## complex of one oxygen vacancy and 2 hydrogen atoms near the interface of orthorhombic-phase Hf0.5Zr0.5O2(100) on amorphous Al2O3, a-Al2O3 side of interface 1, d = 0.0 Å
HISS results
remark: one site in one model; not checked against measurements
binding energy (positive if bound) relative to 2 free H atoms (charge +1 before and after): 4.26 eV
binding energy (positive if bound) relative to 2 free H atoms (charge 0 before and after): 5.59 eV
binding energy (positive if bound) relative to 2 free H atoms (charge -1 before and after): 5.63 eV
binding energy (positive if bound) relative to 2 free H atoms (charge -2 before and after): 6.19 eV
binding energy (positive if bound) relative to 2 free H atoms (Fermi level at the CBM of orthorhombic Hf0.5Zr0.5O2): 6.06 eV